First-principles data

Task: estimate the r2SCAN+rVV10 result for Au2MgMn in Fm-3m.
Answer: calculated band gap 0.0 eV